HSE06 gives the tin fluoride Sn3F8 (#12) a calculated direct band gap of 4.83 eV. r2SCAN predicts that the lanthanum titanium oxide La4Ti3O12 (#148) has a bulk modulus K of 165 GPa. r2SCAN predicts that SrCaPt intermetallic (#62) has an α_sol (flat surface) of 43 %, a LSPR quality factor −ε′/ε″ (λ = 633 nm) of 0.75, a R(633 nm) of 65 %, a light transmittance τv of a layer of thickness 10 nm under daylight illumination of 45 %, a reflectance difference between polarizations at 633 nm of 7 points and a ⟨ε2^inter⟩ (λ = 800–2500 nm) of 31.7. r2SCAN gives PaGa intermetallic (#63) a volume of 22.7 Å³ per atom. HSE06+D3 gives Sb2O3 (Pnma) a net spin moment of 0.00 μ_B/atom. r2SCAN predicts that Zr4PtCd (P4/mmm) has a volume of 21.3 Å³ per atom. r2SCAN gives Mg3Ba2GeSb2 (#194) a volume of 31.9 Å³ per atom. r2SCAN gives NaAlSiS4 (I-4) (remark: without LO-TO splitting) a top zone-centre optical mode of 520 cm-1.